| Compound | Symmetry | Method | Magnetic moment per atom [μ_B/atom] |
|---|---|---|---|
| Li2Ba4SrGa2P4H2S2 | Imm2 | DFT (r2SCAN) | 0.00 |
| orthorhombic SnAl3LiSb2 | Imm2 | DFT (r2SCAN) | 0.00 |
| monoclinic BS | C2/m | rev-vdW-DF2 | 0.00 |
| trigonal Sc3AsSeS | P3m1 | r2SCAN+rVV10 | 0.00 |
| hexagonal AuCoO2 | P6_3/mmc | r2SCAN+U | 0.00 |
| cubic Bi3In4Sb | P-43m | r2SCAN+rVV10 | 0.00 |
| orthorhombic Cu5Te4 | Pmm2 | DFT (r2SCAN) | 0.00 |
| Cs2CaH4 | I4/mmm | DFT (r2SCAN) | 0.00 |
| orthorhombic Al4ZnTiHfMg | Pmm2 | DFT (r2SCAN) | 0.00 |
| orthorhombic Zn5CdSe3S3 | Pmc2_1 | hybrid DFT (HSE06) | 0.00 |
| Cs2Pt3Se4 | Fmmm | r2SCAN+rVV10 | 0.00 |
| trigonal Y5SrP2S4 | P-3m1 | DFT (r2SCAN) | 0.00 |
| monoclinic Al14Zn3Ta2Si | C2/m | DFT (r2SCAN) | 0.00 |
| monoclinic SnMg3Li2S6 | C2/m | DFT (r2SCAN) | 0.00 |
| triclinic V2Ca2O7 | P-1 | r2SCAN+U | 0.00 |
| orthorhombic Ti2ScO4N | Cmcm | DFT (r2SCAN) | 0.00 |